1. Co10 Mo2 Sm1 in Immm: PBE (remark: 4f levels left out) calculated gap between filled and empty bands at the mesh's k-points, which can be wider than the band gap (0 if under 0.1 eV) 0.00 eV
2. Eu1 Pd6 Si6 in Ibam: PBE+U calculated gap between filled and empty bands at the mesh's k-points, which can be wider than the band gap (0 if under 0.1 eV) 0.00 eV
3. Co2 Cr2 O8 Sr1 in R3̄: PBE+U calculated gap between filled and empty bands at the mesh's k-points, which can be wider than the band gap (0 if under 0.1 eV) 0.74 eV
4. Fe5 O8 Ti1 in R3̄m: PBE+U calculated gap between filled and empty bands at the mesh's k-points, which can be wider than the band gap (0 if under 0.1 eV) 1.23 eV
5. TlMn6VO12 in C2/m: PBE+U calculated gap between filled and empty bands at the mesh's k-points, which can be wider than the band gap (0 if under 0.1 eV) 0.00 eV
6. Fe2 Mg3 Mn1 in Fd3̄m: PBE calculated gap between filled and empty bands at the mesh's k-points, which can be wider than the band gap (0 if under 0.1 eV) 0.00 eV
7. C3 Fe17 Gd2 in R3̄m: PBE+U calculated gap between filled and empty bands at the mesh's k-points, which can be wider than the band gap (0 if under 0.1 eV) 0.00 eV
8. As2 Cs1 O8 V1 in C2/m: PBE+U calculated gap between filled and empty bands at the mesh's k-points, which can be wider than the band gap (0 if under 0.1 eV) 1.22 eV
9. Ni2P3O10 in P21/m: r2SCAN calculated gap between filled and empty bands at the mesh's k-points, which can be wider than the band gap (0 if under 0.1 eV) 0.21 eV
10. Mn6 O13 Sr2 in C2/m: r2SCAN calculated gap between filled and empty bands at the mesh's k-points, which can be wider than the band gap (0 if under 0.1 eV) 0.00 eV
11. Co1 F9 K3 Mn2 in P1̄: PBE+U calculated gap between filled and empty bands at the mesh's k-points, which can be wider than the band gap (0 if under 0.1 eV) 3.39 eV
12. Mg4Fe2O7 in Cmce: r2SCAN calculated gap between filled and empty bands at the mesh's k-points, which can be wider than the band gap (0 if under 0.1 eV) 1.51 eV